Simulation summary

- Mo-site Al substitution at the coincidence interface joining tetragonal MoSi2(110) to Ru(0001), area per solute 1.24 nm², surface cell ratio 7:19, relative rotation 4.2°, residual Ru strain 1.6% / 1.3%: DFT-PBEsol (remark: the same calculation in r2SCAN missed its lab check; an idealized interface, with no sites tried inside the Ru; a lower structure may exist; a lower, rearranged form isn't counted; the conductor would break within itself first) Rice-Wang embrittlement energy per solute atom, signed negative for embrittlers and positive for cohesion enhancers, solute ending up on the Ru fracture surface -0.66 eV
- α-Al2O3 in R-3c, interstitial Li, charge +1: PBEsol (partly with r2SCAN force constants) + T-matrix (remark: not checked against measurements; the defect's scattering is probably a little low; a charged defect's resonance can depend on the cell's size) lowest-lying phonon scattering resonance frequency, phase-shift derived, sharp or broad 11 THz
- amorphous LaAlO3, one Kr atom, at one cell's lowest site, centred 2.32 Å from the nearest atom of the undisturbed glass, closest contact Kr to O 2.80 Å: rev-vdW-DF2 on r2SCAN+rVV10 geometries (remark: not checked against measurements; a learned potential made the glass; the energy may include a settling of the glass) solution energy E_sol (gas-phase reference, negative = bound) 0.94 eV
- bixbyite In2O3 in Ia-3, Mo on In's site, charge +1, spin 1, on the In site with 6 O at a mean 2.19 Å, about C2 symmetry: PBEsol on HSE06 geometries combined contribution of all indium atoms to the net spin magnetisation 0.18 electrons, combined contribution of all molybdenum atoms to the net spin magnetisation 1.32 electrons, combined contribution of all oxygen atoms to the net spin magnetisation 0.50 electrons